Computed values

Crystal  Space group  System  Method  Remark  Result
BiCuBaAs(100)  P4/nmm, no. 129  6.5 Å thick  HSE06  -  work function 3.64 eV
CdAl4P4Se  R3m  neutral P vacancy (site 2 of 4), 40-atom cell  r2SCAN  doubtful: the moment doesn't fit the electron count, so bands are partly filled on this k-mesh  calculated widest gap near the Fermi level 0.532 eV; calculated gap between filled and empty levels 0.000 eV